r2SCAN run on a-InGaZnO (In:Ga:Zn = 10:1:1), O atom (bonded to 4 In; 2.81 Å from the defect) at an O vacancy (charge 0; the missing O was bonded to 4 In; nearest metals In at 1.4 Å, In at 2.1 Å, In at 2.2 Å, In at 2.5 Å and In at 3.8 Å) (remark: not checked against measurements; a learned potential made the glass; it may ionize in a larger cell; with the core hole its sign may differ) finished: initial-state oxygen 1s core-electron binding energy minus its mean value in the film without defects = 0.23 eV, change in the atom's initial-state O 1s binding energy on introducing the defect = -0.07 eV